Simulation summary

| Compound | Space group | Case | Theory | Remark | Result |
|---|---|---|---|---|---|
| splitting of surface-bound Mo(NH)Cl₂ into surface-bound Mo(NH)Cl and one chlorine adatom on the (001) face of beta-Mo₂N terminated by molybdenum and nitrogen | - | - | rev-vdW-DF2 | - | length of the breaking Mo-Cl bond in the transition state 2.84 Å; rigid-slab imaginary frequency at the first-order saddle point, given as a positive number 24 cm-1; q_Bader(ads) at the TS -1.07 e; ΔZPE‡ (forward) -0.01 eV |
| MgO | Fm-3m | in shear on (110) along [1-10], other stresses relaxed | r2SCAN | past the first instability in r2SCAN | length of the most stretched Mg–O bond at 17.5% shear strain 2.345 Å; length of the most stretched Mg–O bond at 21% shear strain 2.406 Å; length of the most stretched Mg–O bond at 24.5% shear strain 2.471 Å; length of the most stretched Mg–O bond at 28% shear strain 2.536 Å; length of the most stretched Mg–O bond at 31.5% shear strain 2.603 Å |
| amorphous In-Ga-Zn oxide (In:Ga:Zn = 1:4:1) | - | O atom (bonded to 2 In and 2 Ga; 3.58 Å from the defect) at an O vacancy holding two H (charge +2; as one H on metal and a hydroxyl; the missing O was bonded to 1 In and 2 Ga; nearest metals Ga at 1.6 Å, Ga at 2.0 Å, In at 2.6 Å, Ga at 3.2 Å and Ga at 3.3 Å) | LAK on r²SCAN geometries | such values missed their lab check; a learned potential made the glass | ¹⁷O C_Q 1.52 MHz |
| non-crystalline In–Ga–Zn oxide with [In]:[Ga]:[Zn] = 1:1:2 | - | O atom (bonded to 1 In, 1 Ga and 1 Zn at 1.81 to 2.05 Å), no defects, quench #6 | HSE06 on r²SCAN geometries | such values missed their lab check; a learned potential made the glass | ¹⁷O C_Q 4.88 MHz |
| hydroxylated monoclinic ZrO₂(-111) with 4.5 bridging OH nm⁻² | - | reaction [C2H5O]* + MoO2Cl2 → Cl* + [C2H5O]MoO2Cl at a full inhibitor layer of ethanol (bound by EtOH + OH* → C2H5O* + H2O; 4.5 per nm²), at a gas pressure of 10 Pa, in a 1.33 nm² simulation cell | transition-state theory on optB88-vdW//r²SCAN+rVV10 | not checked against measurements; no saddle was found; other bonds change too; the products lie above the transition state; with estimated vibrations | common logarithm of the net per-site reaction rate in s⁻¹ at 250 °C, competition from other reactions ignored 3.2; common logarithm of the net per-site reaction rate in s⁻¹ at 400 °C, competition from other reactions ignored 4.0; common logarithm of the net per-site reaction rate in s⁻¹ at 550 °C, competition from other reactions ignored 4.0 |
| a 5-atom W cluster on monolayer MoS2 | - | lowest flat-lying form | r²SCAN+rVV10 | the program warned about an electronic state; the flat form isn't level | d_min(W-W) in the cluster 2.35 Å; shortest interatomic distance to S in the surface 2.25 Å; sum of the Bader charges of the cluster atoms 2.23 e; net Hirshfeld spin moment of the cluster 0.0 Bohr magnetons; metal–support adhesion energy of the whole cluster, with the free cluster held in its adsorbed shape (positive if bound) 6.30 eV |
| Ru(0001) (clean surface) | - | RuO4 adsorbed on a full inhibitor layer of trimethoxy(propyl)silane (bound by Si(nPr)(OMe)3 → SiC6H15O3* + ½ H2; 1.9 per nm²), at a gas pressure of 10 Pa, in a 1.57 nm² simulation cell | transition-state theory on optB88-vdW//r²SCAN+rVV10 | not checked against measurements; its electronic state is in doubt; with estimated vibrations | log₁₀ of the equilibrium fractional surface coverage of the undissociated molecule at 250 °C, reactions excluded 0.0 |
| gas-phase ion-pair formation e⁻ + SnEt2Cl → SnEtCl⁻ + C2H5⁺ + e⁻ | - | - | PBE0-D3(BJ)//ωB97X-D3(BJ) | not checked against measurements | thermochemical threshold at 0 K 8.15 eV |
| TiO(C₂H₅NO₂)(H₂O)₄²⁺ (aq) | - | octahedral, singlet, ligand bound by 1 carboxyl O, protonated at amine N; ligand, in any protonation state: glycinate | ωB97M-V/SMD//B3LYP-D4 with 12 explicit outer waters | - | total outer-water charge (IAO) 0.62 e |
| gaseous YMe2 | - | name: dimethylyttrium | r²SCAN-D4//ωB97X-D3(BJ) | not checked against measurements | first vertical ionization energy 5.80 eV; AIE 5.71 eV; electron affinity (vertical) 0.68 eV; electron affinity E(optimized neutral) − E(optimized anion) 0.72 eV; negative-ion vertical detachment energy 0.72 eV |
| an isolated pair of neutral Cr and Hf atoms | - | lowest electronic state found, classical scattering by the repulsive part of the potential, by centre-of-mass energy | scalar-relativistic CCSD(T) | not checked against measurements; less sure, as one determinant describes the pair poorly | diffusion cross section at 100 eV 3.81 Å²; diffusion cross section at 300 eV 2.52 Å²; diffusion cross section at 1000 eV 1.47 Å²; diffusion cross section at 3000 eV 0.806 Å² |
| the gas-phase ion-pair formation e⁻ + Mo(CO)(PF3) → Mo(CO)⁺ + PF3⁻ + e⁻ | - | - | ωB97M-V//ωB97X-D3(BJ) | not checked against measurements; unsure, as CCSD(T) disagrees; a ground state's spin is unsure | thermochemical threshold at 0 K 7.94 eV |
| amorphous SiO2 with 4.1 OH per nm² | - | I atom (bonded to Hf; I-Hf 2.82 Å; one of 2 alike) of intact adsorbed HfI4, coverage 0.69 per nm² | PBEsol ΔSCF on r²SCAN+rVV10 geometries | not checked against measurements; one small patch, and a learned potential made the glass; the surface is metastable, as it has a lower form | I 3d5/2 core-level shift (CLS) from the line of I bound to Hf in gas-phase HfI₄ -2.11 eV |
| clean W(110) vs. a-Si₃N₄, σ(NH₂) = 4.3 nm⁻², σ(NH) = 4.3 nm⁻² | - | initial uptake of bis(tert-butylimido)bis(dimethylamido)molybdenum after the inhibitor acetylacetone (enol) (100 Pa; a full layer wherever it stays), partial pressure of the precursor: 10 Pa | transition-state theory on optB88-vdW//r²SCAN+rVV10 (no better than guessing on published processes) | r2SCAN+rVV10 missed its lab check on sticking probabilities; first steps on ideal surfaces, not a film's selectivity; one patch of a glass that a learned potential made; the limits are for a further step that takes 1 s or no time; the slab has a lower form; this approach missed its lab check on selectivity; uptake on W(110) is rough | lower bound on the uptake rate on W(110) relative to that on Si₃N₄ at 150 °C, as log10 19.5; lower bound on the uptake rate on W(110) relative to that on Si₃N₄ at 250 °C, as log10 13.6; lower bound on the uptake rate on W(110) relative to that on Si₃N₄ at 350 °C, as log10 11.0; upper estimate of log10 of the uptake rate on W(110) relative to Si₃N₄ at 150 °C 41.5; upper estimate of log10 of the uptake rate on W(110) relative to Si₃N₄ at 250 °C 33.3; upper estimate of log10 of the uptake rate on W(110) relative to Si₃N₄ at 350 °C 27.8 |
| amorphous Si2N2O with 1.7 NH2, 3.4 OH and 3.4 NH per nm² | - | etch step (*NH)2(*O)SiF + HF(g) + H2O(g) → (*NH)(*O)SiF2 + *NH2 + H2O(g) (HF breaking the Si-N back bond, with H2O as the proton's relay), at the Si that starts bonded to F at 1.59, O at 1.64, N at 1.69 and N at 1.71 Å, whose 1.71 Å bond breaks, 1.18 nm² cell | r²SCAN+rVV10 | one patch of a glass that a learned potential made; one site of one small amorphous model; the surface is metastable, as it has a lower form | Si-F distance at the transition state (a bond that the reaction forms) 1.88 Å; O-H distance at the transition state (a bond that the reaction forms) 1.05 Å; N-H distance at the transition state (a bond that the reaction forms) 1.59 Å; scissile F–H bond length in the transition structure 1.39 Å; scissile O–H bond length in the transition structure 1.07 Å; scissile Si–N bond length in the transition structure 1.80 Å |
| SeO₂F⁺ (rearranged) + F + 2e⁻ channel in the electron ionization of gas-phase SeO₂F₂ | - | - | ωB97M-V//ωB97X-D3(BJ) | not checked against measurements | thermochemical threshold at 0 K 14.01 eV |